Simulation summary

r2SCAN gives tetragonal BaRuCoAs$_2$ (space group I$\bar{4}$m2, tetragonal) a volume of 21 Å³ per atom.
HISS predicts that hexagonal ZrCuSn (space group P6$_3$mc, hexagonal) has a calculated band gap of 0.0 eV.
PBEsol gives tetragonal Ti$_2$TaSb (space group P4/mmm, tetragonal) a lowest optical phonon at the zone centre (negative if imaginary) of 125.7 cm⁻¹, a resistivity from phonons at 300 K (in the basal plane) of 25.54 μΩ cm, a resistivity from phonons at 300 K (along c) of 18.51 μΩ cm, an electron-phonon coupling constant λ of 0.271 and an electrons' mean free path at 300 K of 6.321 nm.
GAM gives cubic TaNb$_3$Co$_4$Si$_4$ (space group P$\bar{4}$3m, cubic) a calculated band gap of 0.9 eV.
EAM (force field) predicts that Cu2Co (space group P-3m1) has an elastic constant C11 of 214.0 GPa, an elastic constant C12 of 98.95 GPa, an elastic constant C13 of 65.89 GPa, an elastic constant C33 of 246.4 GPa and an elastic constant C44 of 25.19 GPa.
HSE06 predicts that tetragonal BaZnGa$_2$Al (space group I$\bar{4}$m2, tetragonal) (+1% uniaxial deformation along [001]) has a calculated band gap of 0.0 eV.
HSE06 gives hexagonal Sc$_3$PtGa$_5$ (space group P$\bar{6}$2m, hexagonal) (remark: without LO-TO splitting) a top optical phonon of 252 cm⁻¹.
HSE06 predicts that ScIr2In (space group Fm-3m) (on the lattice of ScNi2In) has a calculated band gap of 0.0 eV.
HSE06 gives monoclinic AlPS$_2$Se$_2$ (space group C2, monoclinic) a mean electron mass of 0.70 electron masses.
SevenNet-0 (machine-learned potential) predicts that hexagonal Mg$_3$CdO$_4$ (space group P$\bar{6}$m2, hexagonal) has a bulk modulus of 114 GPa.
LDA gives Y2Ag2Se3S (space group Cm) a mean electron mass of 0.84 electron masses.
r2SCAN predicts that monoclinic MgBiAsO$_4$ (space group Cm, monoclinic) has a calculated band gap of 2.8 eV.
HSE06 predicts that Zn2Cu (space group P4/nmm) (on the lattice of Ag2Cu) (remark: without LO-TO splitting) has a top optical phonon of 158 cm⁻¹.
MACE-MPA-0 (machine-learned potential) predicts that YGa4AlAs6 (space group P3m1) has an elastic constant C44 of 1.80 GPa and a Poisson's ratio (Hill average) of 0.410.
PBEsol predicts that tetragonal BaZrAg (space group P4/nmm, tetragonal) has an energy of formation of 0.1 eV per atom.
PBEsol predicts that Ba2LuAsO6 (space group Fm-3m) has a shear modulus (Hill average) of 95.79 GPa, a Young's modulus (Hill average) of 238.6 GPa, an elastic constant C11 of 291.4 GPa, an elastic constant C12 of 88.88 GPa, an elastic constant C44 of 92.31 GPa and a Poisson's ratio (Hill average) of 0.246.